{"formula": "triclinic Li2AgPtCl8", "sg": "P-1, No. 2", "xc": "r2SCAN", "mean Bader basin volume (Li) [Å³]": 3.9, "mean Bader basin volume (Ag) [Å³]": 17.9, "mean Bader basin volume (Pt) [Å³]": 14.3, "mean Bader basin volume (Cl) [Å³]": 29.9}
{"formula": "monoclinic CoFeGe2O6", "sg": "C2/c, No. 15", "xc": "r2SCAN+U", "mean Bader basin volume (Co) [Å³]": 9.4, "mean Bader basin volume (Fe) [Å³]": 9.2, "mean Bader basin volume (Ge) [Å³]": 7.9, "mean Bader basin volume (O) [Å³]": 13.0}
{"formula": "monoclinic BaB4O6F2", "sg": "Cc, No. 9", "xc": "r2SCAN", "mean Bader basin volume (Ba) [Å³]": 25.5, "mean Bader basin volume (B) [Å³]": 1.4, "mean Bader basin volume (O) [Å³]": 15.9, "mean Bader basin volume (F) [Å³]": 16.4}
{"formula": "tetragonal ordered HfNiCuIn0.5Al0.5", "sg": "P-4m2, No. 115", "xc": "r2SCAN", "mean Bader basin volume (Hf) [Å³]": 13.6, "mean Bader basin volume (Ni) [Å³]": 16.7, "mean Bader basin volume (Cu) [Å³]": 15.5, "mean Bader basin volume (In) [Å³]": 17.9, "mean Bader basin volume (Al) [Å³]": 9.2}
{"formula": "Ni2RhSe4", "sg": "P-1", "xc": "r2SCAN", "mean Bader basin volume (Ni) [Å³]": 11.5, "mean Bader basin volume (Rh) [Å³]": 15.6, "mean Bader basin volume (Se) [Å³]": 21.2}
{"formula": "tetragonal MnPt6Sb", "sg": "P4/mmm, No. 123", "xc": "r2SCAN", "mean Bader basin volume (Mn) [Å³]": 9.7, "mean Bader basin volume (Pt) [Å³]": 17.0, "mean Bader basin volume (Sb) [Å³]": 14.9}
{"formula": "monoclinic SrCuNpSe4", "sg": "P21/m, No. 11", "xc": "r2SCAN", "mean Bader basin volume (Sr) [Å³]": 19.2, "mean Bader basin volume (Cu) [Å³]": 13.4, "mean Bader basin volume (Np) [Å³]": 20.9, "mean Bader basin volume (Se) [Å³]": 29.8}
{"formula": "monoclinic selenium monosulfide", "sg": "C2, No. 5", "xc": "r2SCAN+rVV10", "mean Bader basin volume (Se) [Å³]": 28.7, "mean Bader basin volume (S) [Å³]": 25.6}
{"formula": "cubic Fr4NaHg3F12", "sg": "Im-3m, No. 229", "xc": "r2SCAN", "mean Bader basin volume (Fr) [Å³]": 36.0, "mean Bader basin volume (Na) [Å³]": 8.9, "mean Bader basin volume (Hg) [Å³]": 16.7, "mean Bader basin volume (F) [Å³]": 15.2}
{"formula": "hexagonal ordered SrCuSb0.5P0.5", "sg": "P-6m2, No. 187", "xc": "r2SCAN", "mean Bader basin volume (Sr) [Å³]": 19.1, "mean Bader basin volume (Cu) [Å³]": 18.9, "mean Bader basin volume (Sb) [Å³]": 35.0, "mean Bader basin volume (P) [Å³]": 30.0}
{"formula": "triclinic Tl2GeOS2", "sg": "P-1, No. 2", "xc": "r2SCAN+rVV10", "mean Bader basin volume (Tl) [Å³]": 29.9, "mean Bader basin volume (Ge) [Å³]": 10.6, "mean Bader basin volume (O) [Å³]": 16.0, "mean Bader basin volume (S) [Å³]": 29.2}
{"formula": "rhombohedral Gd2Fe17N3", "sg": "R-3m, No. 166", "xc": "r2SCAN", "mean Bader basin volume (Gd) [Å³]": 16.2, "mean Bader basin volume (Fe) [Å³]": 12.6, "mean Bader basin volume (N) [Å³]": 10.1}
{"formula": "hexagonal CaYAl", "sg": "P63/mmc, No. 194", "xc": "r2SCAN", "mean Bader basin volume (Ca) [Å³]": 16.0, "mean Bader basin volume (Y) [Å³]": 21.3, "mean Bader basin volume (Al) [Å³]": 45.2}
{"formula": "orthorhombic Mn2FeS4", "sg": "Imma, No. 74", "xc": "r2SCAN", "mean Bader basin volume (Mn) [Å³]": 11.8, "mean Bader basin volume (Fe) [Å³]": 10.0, "mean Bader basin volume (S) [Å³]": 24.1}
{"formula": "monoclinic CsAgZnCl5", "sg": "C2/c, No. 15", "xc": "r2SCAN+rVV10", "mean Bader basin volume (Cs) [Å³]": 37.3, "mean Bader basin volume (Ag) [Å³]": 17.2, "mean Bader basin volume (Zn) [Å³]": 12.6, "mean Bader basin volume (Cl) [Å³]": 31.7}
{"formula": "tetragonal LaBi2O4F", "sg": "P4/mmm, No. 123", "xc": "r2SCAN", "mean Bader basin volume (La) [Å³]": 17.4, "mean Bader basin volume (Bi) [Å³]": 21.0, "mean Bader basin volume (O) [Å³]": 13.6, "mean Bader basin volume (F) [Å³]": 19.2}
{"formula": "ScNiRu2C", "sg": "P4/mmm", "xc": "r2SCAN", "mean Bader basin volume (Sc) [Å³]": 9.8, "mean Bader basin volume (Ni) [Å³]": 11.9, "mean Bader basin volume (Ru) [Å³]": 16.8, "mean Bader basin volume (C) [Å³]": 7.9}
{"formula": "NbV3W4", "sg": "P4/mmm", "xc": "r2SCAN", "mean Bader basin volume (Nb) [Å³]": 13.7, "mean Bader basin volume (V) [Å³]": 10.3, "mean Bader basin volume (W) [Å³]": 18.9}
{"formula": "Hf2Pt2Cu2InAl", "sg": "P-4m2", "xc": "r2SCAN", "mean Bader basin volume (Hf) [Å³]": 13.1, "mean Bader basin volume (Pt) [Å³]": 24.9, "mean Bader basin volume (Cu) [Å³]": 14.8, "mean Bader basin volume (In) [Å³]": 17.1, "mean Bader basin volume (Al) [Å³]": 7.8}
{"formula": "orthorhombic Ca3Pd3Au", "sg": "Cmcm, No. 63", "xc": "r2SCAN", "mean Bader basin volume (Ca) [Å³]": 14.4, "mean Bader basin volume (Pd) [Å³]": 28.1, "mean Bader basin volume (Au) [Å³]": 28.2}
{"formula": "tetragonal BaMoRuP2", "sg": "I-4m2, No. 119", "xc": "r2SCAN", "mean Bader basin volume (Ba) [Å³]": 26.2, "mean Bader basin volume (Mo) [Å³]": 15.7, "mean Bader basin volume (Ru) [Å³]": 18.1, "mean Bader basin volume (P) [Å³]": 21.7}
{"formula": "tetragonal Ba2PdGa10", "sg": "I4/mmm, No. 139", "xc": "r2SCAN", "mean Bader basin volume (Ba) [Å³]": 25.7, "mean Bader basin volume (Pd) [Å³]": 20.7, "mean Bader basin volume (Ga) [Å³]": 20.1}
{"formula": "NaBa2LaF8", "sg": "I-4m2", "xc": "r2SCAN", "mean Bader basin volume (Na) [Å³]": 9.7, "mean Bader basin volume (Ba) [Å³]": 23.7, "mean Bader basin volume (La) [Å³]": 18.2, "mean Bader basin volume (F) [Å³]": 16.4}
{"formula": "tetragonal La2MnPt4Ga3", "sg": "P-4m2, No. 115", "xc": "r2SCAN", "mean Bader basin volume (La) [Å³]": 21.1, "mean Bader basin volume (Mn) [Å³]": 13.0, "mean Bader basin volume (Pt) [Å³]": 24.2, "mean Bader basin volume (Ga) [Å³]": 14.3}